Calculated properties

| compound | case | theory | remark | oxygen-17 quadrupolar coupling C_Q [MHz] | quadrupolar asymmetry |
|---|---|---|---|---|---|
| a-InGaZnO₄ at a low density of 5.24 g/cm³ | O atom (bonded to 1 In and 2 Ga; 3.00 Å from the defect) at an O vacancy with one H 2.1 Å away (charge -1; as H on metal; the missing O was bonded to 2 Ga and 1 Zn; the metals nearest to the vacant site are Ga at 1.4 Å, Ga at 1.4 Å, Zn at 1.9 Å, Ga at 3.8 Å and In at 3.8 Å) | r2SCAN meta-GGA | such values missed their lab check; a learned potential made the glass; metals trap two of the electrons, and in HSE06 such forms are almost never as stable as charge +1 | 4.16 | 0.38 |